Simulation summary

- AlCu2Ti (Fm-3m), hafnium atom occupying a titanium lattice site (Hf_{Ti}), 1 of 8 replaced: PBEsol substitution energy -0.02 eV
- ScTeS (Cmcm), bromine atom occupying a tellurium lattice site (Br_{Te}), 1 of 12 replaced: optB88-vdW (remark: doubtful: it includes the strain energy of another functional's geometry) substitution energy -1.33 eV